Calculated properties

1. In3CuAu12 [P4/mmm, no. 123], Cu_In^{×} center (site 1 of 2), 32 atoms per supercell, pure elements as reference: r²SCAN formation energy E_f 0.52 eV
2. ScLiSi2O6 (001) surface [C2/c, no. 15], thickness t = 7.5 Å: HSE06 surface energy per unit area 1.44 J m⁻²
3. ordered Hf1.5Zr0.5N [C2/m, no. 12], F_N center (next to 4 Hf and 2 Zr), 1 out of 12: HSE06 average DOS within approximately ±0.4 eV of the Fermi level 0.451 states/eV per atom
4. ZnCaBaAs2 [Cmc21, no. 36]: r²SCAN calculated direct gap E_g,dir 0.939 eV
5. Ga2Co3 [P4/mmm, no. 123]: HSE03 (remark: doubtful: the cells may be in different spin or electronic states, so their differences needn't come from the stated change) magnetic moment 0.75 μ_B/atom
6. Pd2NiF8 [C2/m], (100) surface, 4.5 Å film: r²SCAN (remark: not the ground state; doubtful) magnetic moment 0.20 μ_B/atom
7. Zn3Co2Sc3 [P-62m, no. 189], Zn_Sc^{×} center, 24 atoms per supercell, pure elements as reference: r²SCAN formation energy E_f 1.24 eV
8. ThSi2-type yttrium disilicide: rev-vdW-DF2 average DOS within approximately ±0.4 eV of the Fermi level 0.440 states/eV per atom
9. AlNi2Hf2Sb [Fdd2, no. 43], Sc_Hf center, 1 out of 8: PET-MAD-S 1.6 (machine-learned potential) ΔE_sub -0.36 eV
10. BaY2O4 [Fd-3m], Cs substituting for Ba, 1 in 8: HSE06 (remark: doubtful: the run may have ended in a false, metastable or unconverged electronic or spin state) ΔE_sub 6.14 eV
11. WYO4 [C2/c, no. 15]: PBEsol lowest optical phonon frequency at Γ (imaginary shown as negative) -33.04 cm^-1
12. TaYGe [P4/nmm, no. 129]: r²SCAN+SOC calculated energy band gap 0.00 eV
13. ordered ZnSe0.375Te0.625 [P3m1, no. 156], Cl_Te center (site 5 of 5), 1 out of 15: r²SCAN unit cell dimension a 4.209 Å, c lattice constant 27.58 Å, average bond length at the dopant site (4 nearest neighbors) 2.738 Å, relative change in mean atomic volume 0.258 %
14. Sr2Ag4SbAs3 [C222], P substituting for As (8-fold site), 1 in 9: PBEsol ΔE_sub 0.30 eV
15. SnCu2Cl6 [R-3, no. 148], atomically thin sheet, 1 layer thick: r²SCAN+D3(BJ) IP 6.01 eV
16. CdSe [Fm-3m], Te substituting for Se, 1 in 27: PBEsol average DOS within approximately ±0.4 eV of the Fermi level 0.279 states/eV per atom
17. CuPt (110) surface [Pmc21, no. 26], thickness t = 7.9 Å: r²SCAN average nearest-neighbor distance ⟨d_NN⟩ 2.558 Å, z_max − z_min of the slab's atomic positions 6.681 Å, shortest interatomic distance 2.473 Å
18. CrTaN [P31m, no. 157], S_N center (site 2 of 2), 1 out of 9: BEEF-vdW average DOS within approximately ±0.4 eV of the Fermi level 0.745 states/eV per atom
19. AlIrV6 [Pm-3, no. 200], H_i^{×} center, 32 atoms per supercell, pure elements as reference: rev-vdW-DF2 (remark: doubtful: it includes the strain energy of another functional's geometry) formation energy E_f -0.08 eV
20. Y2Cu8Al3Ga [P-4m2]: r²SCAN volume 14.7 Å³ per atom
21. Al3B3As4Sb2 [P3m1, no. 156], S_As center (site 2 of 4), 1 out of 12: r²SCAN unit cell dimension a 3.846 Å, c lattice constant 18.93 Å, average bond length at the dopant site (4 nearest neighbors) 2.699 Å, relative change in mean atomic volume 1.185 %
22. Sn3Mg4 (001) surface [Immm, no. 71], thickness t = 11.3 Å: r²SCAN average DOS within approximately ±0.2 eV of the Fermi level 0.378 states/eV per atom
23. Ti2HfSi2 (101) surface [P4/mbm, no. 127], thickness t = 6.0 Å: HSE06 calculated energy band gap 0.00 eV
24. La2AlSi [Amm2], neutral La vacancy (next to 3 Al and 4 Si), 48-atom cell: r²SCAN average DOS within approximately ±0.4 eV of the Fermi level 0.760 states/eV per atom
25. SnZrCa2P4 [P2/m, no. 10]: GAM formation energy from the elements -0.38 eV/atom
26. WP4 (001) surface [C2/c, no. 15], thickness t = 8.1 Å: HSE06 (remark: doubtful: it includes the strain energy of another functional's geometry) surface energy per unit area 1.20 J m⁻²
27. Ni2TiHf2 (001) surface [Immm, no. 71], thickness t = 12.6 Å: r²SCAN average DOS within approximately ±0.2 eV of the Fermi level 1.179 states/eV per atom
28. Pt4PdAu [P4/mmm], (110) surface, 7.9 Å film: vdW-DF2 average DOS within approximately ±0.2 eV of the Fermi level 1.628 states/eV per atom
29. MnZr2Hf6 [P-62m, no. 189], Hf_Zr^{×} center, 27-atom supercell: r²SCAN average DOS within approximately ±0.4 eV of the Fermi level 1.072 states/eV per atom
30. Au2Ca4Sr (001) surface [P21/m, no. 11], thickness t = 8.1 Å: HSE12s+SOC average DOS within approximately ±0.2 eV of the Fermi level 0.567 states/eV per atom
31. ZnCaP (001) surface [C2/m, no. 12], thickness t = 12.5 Å: PBEsol+D3(BJ) IP 3.05 eV
32. AuSb (100) surface [Pnma, no. 62], thickness t = 12.3 Å: optB86b-vdW average DOS within approximately ±0.4 eV of the Fermi level 0.463 states/eV per atom